formula, case, theory, remark, result
gas-phase reaction GaBr3(NH2Me) → GaBr3 + MeNH2, -, ωB97M(2)//PBE0-D3(BJ), this method missed its lab check, BDE_298 142.3 kJ/mol
the gas-phase reaction Zr(NMe2)4(NHMe2) → Zr(NMe2)4 + HNMe2, -, r2SCAN-D4//PBE0-D3(BJ), not checked against measurements, BDE_298 53.5 kJ/mol
the gas-phase reaction Ti(allyl)Cl3 → TiCl3 + allyl, -, PBE0-D3(BJ), not checked against measurements, BDE_298 166.5 kJ/mol; reaction entropy at a temperature of 298 K and a pressure of 1 bar 171 J/(mol K)
the gas-phase reaction GaBr3(NMe3) → GaBr3 + NMe3, -, PBE0-D3(BJ), this method missed its lab check, BDE_298 148.0 kJ/mol; reaction entropy at a temperature of 298 K and a pressure of 1 bar 176 J/(mol K)
the gas-phase reaction ReCp(CO)2(CNMe) → ReCp(CO)(CNMe) + CO, CNMe: methyl isocyanide, PBE0-D3(BJ), not checked against measurements; a ground state's spin is unsure, BDE_298 310.5 kJ/mol; reaction entropy at a temperature of 298 K and a pressure of 1 bar 153 J/(mol K)
the gas-phase reaction ZrCl4(NMe3) → ZrCl4 + NMe3, -, r2SCAN-D4//PBE0-D3(BJ), not checked against measurements, BDE_298 90.6 kJ/mol
gas-phase reaction SeMeCl → SeMe + Cl, -, ωB97M-V//PBE0-D3(BJ), -, BDE_298 257.0 kJ/mol; reaction Gibbs free energy at 298 K and 1 bar 222 kJ/mol; reaction Gibbs free energy at 500 K and 1 bar 198 kJ/mol; reaction Gibbs free energy at 700 K and 1 bar 174 kJ/mol
gas-phase reaction BCl2(Me-amd) → BCl2 + Me-amd, "Me-amd: N,N'-dimethylacetamidinato", ωB97M-V//PBE0-D3(BJ), not checked against measurements, BDE_298 524.7 kJ/mol; reaction Gibbs free energy at 298 K and 1 bar 469 kJ/mol; reaction Gibbs free energy at 500 K and 1 bar 430 kJ/mol; reaction Gibbs free energy at 700 K and 1 bar 391 kJ/mol
gas-phase reaction HfCp2(OH)2 → HfCp2(OH) + OH, -, CCSD(T)//PBE0-D3(BJ), not checked against measurements, BDE_298 473.8 kJ/mol
the gas-phase reaction SnMe3(OSiH3) → SnMe3 + OSiH3, -, ωB97M(2)//PBE0-D3(BJ), not checked against measurements, BDE_298 433.9 kJ/mol
the gas-phase reaction Ta(OH)3 → Ta(OH)2 + OH, -, ωB97M-V//PBE0-D3(BJ), not checked against measurements; spin-contaminated; a ground state's spin is unsure, BDE_298 509.1 kJ/mol; reaction Gibbs free energy at 298 K and 1 bar 469 kJ/mol; reaction Gibbs free energy at 500 K and 1 bar 442 kJ/mol; reaction Gibbs free energy at 700 K and 1 bar 416 kJ/mol
gas-phase reaction Fe(chd)(CO)3 → Fe(chd)(CO)2 + CO, "chd: 1,3-cyclohexadiene", r2SCAN-D4//PBE0-D3(BJ), this method missed its lab check; a ground state's spin is unsure, BDE_298 216.0 kJ/mol
gas-phase reaction LaFCl2 → LaCl2 + F, -, ωB97M-V//PBE0-D3(BJ), not checked against measurements, BDE_298 672.8 kJ/mol; reaction Gibbs free energy at 298 K and 1 bar 637 kJ/mol; reaction Gibbs free energy at 500 K and 1 bar 611 kJ/mol; reaction Gibbs free energy at 700 K and 1 bar 585 kJ/mol
gas-phase reaction BCl3(CO) → BCl3 + CO, -, ωB97M(2)//PBE0-D3(BJ), this method missed its lab check, BDE_298 -18.4 kJ/mol
gas-phase reaction W(OtBu)5 → W(OtBu)4 + OtBu, -, ωB97M(2)//PBE0-D3(BJ), not checked against measurements, BDE_298 289.8 kJ/mol
gas-phase reaction Ru(cod)(CO)3 → Ru(cod)(CO)2 + CO, "cod: 1,5-cyclooctadiene", CCSD(T)//PBE0-D3(BJ), -, BDE_298 132.3 kJ/mol